| compound | space group | functional | crystallographic density D_x [g/cm3] | decomposition energy (negative if stable) [meV per atom] | cohesive energy (E_coh) [eV atom⁻¹] | density of states at the Fermi energy [per eV per atom] |
|---|---|---|---|---|---|---|
| AlHfMo | Imma, no. 74 | r2SCAN | 9.53 | 13 | 5.54 | 0.71 |